DFT results

| Crystal | System | Method | Remark | Result |
|---|---|---|---|---|
| clean C54-TiSi$_2$(001) | surface Ti atom (bonded to 6 Si, and to O of the adsorbate; 0.2 Å below the adsorbate-free surface's top heavy atom) beside reacted O2 (split into 2 × O (on Si and Ti)), coverage = 0.64/nm2 | r2SCAN ΔSCF on r2SCAN+rVV10 geometries | its lab check passed, but had no case like this; the thin slab distorts; the surface is metastable, as it has a lower form; other products may be lower | core-level Ti 2p3/2 binding-energy shift (relative to the substrate's own line) 0.19 eV; initial-state part of the Ti 2p3/2 shift (relative to the substrate's own line) 0.42 eV; final-state (screening) part of the Ti 2p3/2 shift (relative to the substrate's own line) -0.23 eV |
| TiN(111), with a full layer of O in the places of the next N, and H on one O in three | surface Ti atom (bonded to 3 O and 3 N; 1.1 Å below the surface's top heavy atom; one of 12 alike) | r2SCAN ΔSCF on r2SCAN+rVV10 geometries | its lab check passed, but had no case like this; an idealized termination | core-level Ti 2p3/2 binding-energy shift (relative to the substrate's own line) 0.31 eV; initial-state part of the Ti 2p3/2 shift (relative to the substrate's own line) 0.43 eV; final-state (screening) part of the Ti 2p3/2 shift (relative to the substrate's own line) -0.12 eV |
| bare anatase TiO2(101) | surface Ti atom (bonded to 5 O, and to N of the adsorbate; 0.5 Å below the adsorbate-free surface's top heavy atom) beside the adsorbed product of the step Hf(NMe2)4 → Hf(NMe2)3* + NMe2*, coverage 0.86 per nm² | HSE06 ΔSCF on r2SCAN+rVV10 geometries | its lab check passed, but had no case like this; the product may have lower forms; less sure, as electrons probably drifted into a level that the hole pulls down; less sure for a transition metal in a compound | core-level Ti 2p3/2 binding-energy shift (relative to the substrate's own line) -0.83 eV |
| α-cristobalite SiO$_2$(101) with 4.9 Q³ silanols/nm² | Ti atom (bonded to 4 O, and to O of the surface) of intact adsorbed Ti(OEt)4, coverage = 0.61/nm2 | HSE06 ΔSCF on r2SCAN+rVV10 geometries | not checked against measurements; less sure for a transition metal in a compound | core-level Ti 2p3/2 binding-energy shift (relative to Ti bonded to 4 O in gaseous Ti(OEt)4) 0.15 eV |